Calculations on electrons in PbS3 [P21/m] with HSE06 + spin-orbit coupling yield a max. power factor/τ (T = 300 K) of 5.2 ×10¹⁰ W/(m K² s), a max. power factor/τ (T = 600 K) of 14 ×10¹⁰ W/(m K² s) and a max. power factor/τ (T = 900 K) of 22 ×10¹⁰ W/(m K² s).
Calculations on Ba3Zr2VO9 [C2/m, no. 12] with r2SCAN+U and HSE06 yield a high-frequency dielectric constant of 4.70, a lattice contribution to the static dielectric constant of 57.0, a refractive index (RI) of 2.17, a n_max − n_min of 0.045, a normal-incidence reflectance below the band gap of 0.136 and an α_el of 27.6 Å³ per formula unit.